Computed values

We ran HSE06 on MgCd3Se4 (space group R3m) and found that its calculated VBM–CBM gap is 1.82 eV. When FePb2 (space group No. 140) is calculated with PBEsol, the calculated VBM–CBM gap is 0.00 eV. When ordered CuAl0.5Ga0.5S2 (space group No. 82) is calculated with HSE06, the calculated VBM–CBM gap is 2.61 eV. When ordered SnTe0.25Se0.25S1.5 (space group No. 160) is calculated with HSE06, the calculated VBM–CBM gap is 1.06 eV. When V6Mo3MnCr2 (space group Cmmm) (+2.4% uniaxial strain along [010], other dimensions held) is calculated with HSE06, the calculated VBM–CBM gap is 0.00 eV. When K2Ag2ThS4 (space group C2/m) (+0.8% uniaxial strain along [100]) is calculated with TASK, the calculated VBM–CBM gap is 2.71 eV. When ordered Si0.5Sn0.5 (space group No. 187) (-1% (0001) biaxial strain) is calculated with WC (remark: doubtful: the gap is so narrow that the bands may be crossed or inverted), the calculated VBM–CBM gap is 0.10 eV. We ran TM on ordered Sn0.25Si0.25Ge0.5 (space group No. 160) (at 2 gigapascals) and found that its calculated VBM–CBM gap is 0.00 eV.